Calculated properties

Compound & Symmetry & Case & Method & Remark & Result \\
\hline
HgCd$_{2}$SeS$_{2}$ & Imm2 & (100) facet, against: water & band alignment (HSE06, as a correction to r2SCAN+rVV10) & - & height of the HSE06 conduction band edge above the water reduction level at pH 7 -1.07 eV; E(O₂/H₂O) − E$_{V}$ (HSE06, pH 7) 1.05 eV; limiting overpotential available for splitting neutral water on the most stable crystal face at the HSE06 level -1.07 eV \\
BiBO3 & P21/c & (010) surface, against: water & band alignment (HSE06, as a correction to r2SCAN+rVV10) & about 1.0 eV more on a face of like energy & height of the HSE06 conduction band edge above the water reduction level at pH 7 2.01 eV \\
CsMg4P3 & R-3m & (0001) surface, against: water & band alignment (HSE06, as a correction to r2SCAN+rVV10) & - & height of the HSE06 conduction band edge above the water reduction level at pH 7 4.16 eV; E(O₂/H₂O) − E$_{V}$ (HSE06, pH 7) -3.57 eV; limiting overpotential available for splitting neutral water on the most stable crystal face at the HSE06 level -3.57 eV \\
MgBeSi2P4 & I-4 & (110) surface & band alignment (HSE06, as a correction to r2SCAN+rVV10) & from the mean of two faces 0.8 eV apart & height of the HSE06 conduction band edge above the water reduction level at pH 7 0.04 eV; E(O₂/H₂O) − E$_{V}$ (HSE06, pH 7) 0.69 eV; limiting overpotential available for splitting neutral water on the most stable crystal face at the HSE06 level 0.04 eV \\
MgHg$_{2}$Se$_{2}$S & Cmc2$_{1}$ & (100) facet & band alignment (HSE06, as a correction to r2SCAN+rVV10) & - & height of the HSE06 conduction band edge above the water reduction level at pH 7 -0.88 eV; E(O₂/H₂O) − E$_{V}$ (HSE06, pH 7) 1.01 eV; limiting overpotential available for splitting neutral water on the most stable crystal face at the HSE06 level -0.88 eV \\
Ag$_{2}$CdSiTe$_{4}$ & I$\bar{4}$2m & (001) facet & band alignment (HSE06, as a correction to r2SCAN+rVV10) & - & height of the HSE06 conduction band edge above the water reduction level at pH 7 0.28 eV; E(O₂/H₂O) − E$_{V}$ (HSE06, pH 7) -0.26 eV; limiting overpotential available for splitting neutral water on the most stable crystal face at the HSE06 level -0.26 eV \\
Cd2AsCl2 & P21/c & (11-1) surface & band alignment (HSE06, as a correction to r2SCAN+rVV10) & about 0.6 eV more on a face of like energy & height of the HSE06 conduction band edge above the water reduction level at pH 7 0.13 eV \\
spinel Y2CdS4 & Fd-3m & (100) surface, atoms: as cut, against: water & band alignment (HSE06, as a correction to r2SCAN+rVV10) & - & height of the HSE06 conduction band edge above the water reduction level at pH 7 0.96 eV; E(O₂/H₂O) − E$_{V}$ (HSE06, pH 7) -0.08 eV; limiting driving force for water splitting at pH 7 (HSE06) -0.08 eV \\
CdGaSbS & R3m & (11$\bar{2}$0) facet & band alignment (HSE06, as a correction to r2SCAN+rVV10) & - & height of the HSE06 conduction band edge above the water reduction level at pH 7 -0.10 eV; E(O₂/H₂O) − E$_{V}$ (HSE06, pH 7) -0.23 eV; limiting overpotential available for splitting neutral water on the most stable crystal face at the HSE06 level -0.23 eV \\
ZnTe & F-43m & (110) surface, against: water & band alignment (HSE06, as a correction to r2SCAN+rVV10) & - & height of the HSE06 conduction band edge above the water reduction level at pH 7 0.72 eV; E(O₂/H₂O) − E$_{V}$ (HSE06, pH 7) 0.37 eV; limiting overpotential available for splitting neutral water on the most stable crystal face at the HSE06 level 0.37 eV \\
Ca$_{2}$Ti$_{3}$O$_{8}$ & C2/m & (100) facet, against: water & band alignment (HSE06, as a correction to r2SCAN+rVV10) & - & height of the HSE06 conduction band edge above the water reduction level at pH 7 3.98 eV; E(O₂/H₂O) − E$_{V}$ (HSE06, pH 7) -0.79 eV; limiting driving force for water splitting at pH 7 (HSE06) -0.79 eV \\
Be2Ge2AsP3 & C2 & (11-1) surface & band alignment (HSE06, as a correction to r2SCAN+rVV10) & about 0.3 eV more on a face of like energy & height of the HSE06 conduction band edge above the water reduction level at pH 7 -0.13 eV \\